Q: What does r2SCAN+D3(BJ) give for C₇H₆N₄S in P1̄, no. 2?
A: The softest optical mode frequency at q = 0 (negative if unstable) is 48.39 cm-1.

Q: What does MACE-MPA-0+D3(BJ) (machine-learned potential) give for Cs2Sn2STe2 in C2/m?
A: The softest optical mode frequency at q = 0 (negative if unstable) is 28.71 cm-1.

Task: estimate the GGA-PBEsol result for the Y-Pd-Au-Zn compound Y₄PdAu₂Zn in R3̄m, no. 166.
Answer: softest optical mode frequency at q = 0 (negative if unstable) 40.23 cm-1

Q: What does HSE give for Ni5Sn2 in P4/mmm?
A: The softest optical mode frequency at q = 0 (negative if unstable) is 101.1 cm-1.